First-principles data

When the reaction [C6H6N]* + Hf(OiPr)4 → OiPr* + [C6H6N]Hf(OiPr)3 (Hf(OiPr)4 = tetraisopropoxohafnium) at a full inhibitor layer of aniline (bound by aniline + OH* → C6H6N* + H2O; 4.2 per nm²) on amorphous HfO2 with 6.7 OH/nm² (slab cell with a surface area of 1.19 nm²) is calculated with rev-vdW-DF2//r²SCAN+rVV10 (remark: not checked against measurements; one patch of a glass that a learned potential made; the separated products may be too high), the overall reaction energy, separated reactants to separated products is 0.67 eV.